Hf2Pt3Al (space group R-3m) by HSE → volume 16.8 Å³ per atom
Cs2Li4AsSb (space group Pmm2) by WC → volume 28.8 Å³ per atom
Ti3V3C2N4 (space group P3m1) by N12 → volume 8.9 Å³ per atom
Sc2TaNbGe2 (space group P-4m2) by MS1 → volume 18.8 Å³ per atom
TiHfGe (space group P4/nmm) by PET-OMat-S (machine-learned potential) → volume 18.5 Å³ per atom
KRbLi2S2 (space group P4mm) by GGA-PBEsol → volume 22.1 Å³ per atom
SbAsSSe2 (space group C2/m) by r2SCAN+rVV10+SOC → volume 24.4 Å³ per atom
Ga3AlAs2Sb2 (space group P3m1), -2% biaxial strain in the (11-20) plane by optPBE-vdW → volume 26.4 Å³ per atom
YTi2InC (space group P4/mmm) by GGA-PBEsol → volume 17.4 Å³ per atom
Ba2GeO4 (space group I4/mmm) by r2SCAN+D3(BJ)-ATM → volume 14.7 Å³ per atom
ZrPtGa (space group P63/mmc), +1.5% uniaxial strain along [11-20] by PET-MAD-S 1.6 (machine-learned potential) → volume 17.2 Å³ per atom
W2Ti2Te5Se3 (space group Pm) by optB88-vdW → volume 25.9 Å³ per atom